gas-phase protolysis WHCp2(OH) + H2O → WCp2(OH)2 + H2 | PW6B95-D3(BJ)//ωB97X-D3(BJ) (remark: the same calculation in ωB97M-V missed its lab check on activation energies) | activation enthalpy ΔH‡ at 298 K for the singlet pathway from isolated reactants 190.7 kJ mol⁻¹
vapor-phase conversion of SiBr$_{4}$ and In(CH$_{3}$)$_{3}$ into SiBr$_{3}$CH$_{3}$ and In(CH$_{3}$)$_{2}$Br by exchange of ligands | PBE0-D3(BJ)//ωB97X-D3(BJ) (remark: not checked against measurements) | activation enthalpy ΔH‡ at 298 K for the singlet pathway from isolated reactants 85.3 kJ mol⁻¹
vapor-phase conversion of Sn(C$_{2}$H$_{5}$)$_{2}$(CH$_{3}$)$_{2}$ and Zn(C$_{2}$H$_{5}$)$_{2}$ into Sn(C$_{2}$H$_{5}$)$_{3}$(CH$_{3}$) and Zn(C$_{2}$H$_{5}$)(CH$_{3}$) by exchange of ligands | PBE0-D3(BJ)//ωB97X-D3(BJ) (remark: not checked against measurements) | activation enthalpy ΔH‡ at 298 K for the singlet pathway from isolated reactants 120.3 kJ mol⁻¹
the gas-phase ligand exchange SiHI2CH2CH3 + Zn(C2H5)2 → SiI2(CH2CH3)2 + ZnH(C2H5) | ωB97M-V//ωB97X-D3(BJ) (remark: not checked against measurements) | activation enthalpy ΔH‡ at 298 K for the singlet pathway from isolated reactants 103.3 kJ mol⁻¹
ligand exchange Co(acac)2 + SiH$_{2}$Cl$_{2}$ → Co(acac)Cl + SiH$_{2}$ClOC(CH$_{3}$)(CHC(CH$_{3}$)(O)) in the gas phase, acac: acetylacetonate | ωB97M-V//ωB97X-D3(BJ) (remark: not checked against measurements; the saddle lies below the separated products) | H(TS) − H(separated reactants) at 298 K on the quartet path 19.5 kJ mol⁻¹
NbCl$_{5}$ + PH$_{3}$ → Nb(PH$_{2}$)Cl$_{4}$ + HCl (gas-phase protonolysis) | r²SCAN-D4//ωB97X-D3(BJ) (remark: the same calculation in ωB97M-V missed its lab check on activation energies) | activation enthalpy ΔH‡ at 298 K for the singlet pathway from isolated reactants 74.0 kJ mol⁻¹
formation of Ir(SiH3)2Cl3 from IrCl3 and Si2H6 by gas-phase oxidative addition | r²SCAN-D4//ωB97X-D3(BJ) (remark: the same calculation in ωB97M-V missed its lab check on activation energies; strong spin-orbit coupling is left out) | activation enthalpy ΔH‡ at 298 K for the triplet pathway from isolated reactants -135.9 kJ mol⁻¹
Ga(CH$_{2}$)(CH$_{3}$)$_{2}$ + HF abstraction channel of the gas-phase F + Ga(CH$_{3}$)$_{3}$ reaction | ωB97M-V//ωB97X-D3(BJ) (remark: this method missed its lab check on activation energies; the saddle lies below the separated products) | enthalpy of activation at 298 K (doublet pathway, from separated reactants) -152.7 kJ mol⁻¹